Computed values

compound, space group, case, theory, D(E) averaged from about 0.4 eV below to about 0.4 eV above E_F [states/eV per atom], spin polarisation near the Fermi level [%], total spin moment m_s of the cell [μ_B], highest spin moment of any atom [μ_B]
Fe2CrO5, C2/c, "neutral O vacancy (next to 1 Cr and 3 Fe), 48-atom cell", r²SCAN, 0.382, 2.84, 0.828, 3.490